Simulation summary

C vacancy near the interface of SiO2 on 4H-SiC(11-20), 3.8 Å into the 4H-SiC from interface 2, at a site bonded to 4 Si; DFT-HSE06 (remark: one site in one model; this method missed its lab check); isotropic part of the 29Si hyperfine tensor at the atom with the largest spin, charge state +1: -162.0 MHz
interstitial H near the interface of monoclinic HfO2(001) on amorphous SiO2, 0.6 Å into the monoclinic HfO2 from interface 2, bonded to 1 O at charge +2, bonded to 1 Hf + 1 Si at charge -1; DFT-HSE06 (remark: one site in one model; the H stays a proton, with its electrons on the stack's own atoms; this method missed its lab check); isotropic part of the 29Si hyperfine tensor at the atom with the largest spin, charge state 0: -1365.9 MHz
Si vacancy defect near the (001) Si/Si3N4 interface, 9.3 Å into the Si from interface 2, at a site bonded to 4 Si; DFT-HSE06 (remark: one site in one model; this method missed its lab check); isotropic part of the 29Si hyperfine tensor at the atom with the largest spin, charge state +1: -239.9 MHz
N vacancy near the interface of SiO2 on Si3N4, 5.8 Å into the amorphous Si3N4 from interface 1, at a site bonded to 3 Si; DFT-HSE06 (remark: one site in one model; this method missed its lab check); isotropic part of the 29Si hyperfine tensor at the atom with the largest spin, charge state -2: -915.1 MHz
•Si≡Si3 defect near the HfSiO4/Si(001) interface, 0.6 Å into the Si from interface 2, the lower (001) face of Si against HfSiO4; DFT-HSE06 (remark: one site in one model; this method missed its lab check); isotropic part of the 29Si hyperfine tensor at the atom with the largest spin, charge state 0: -302.1 MHz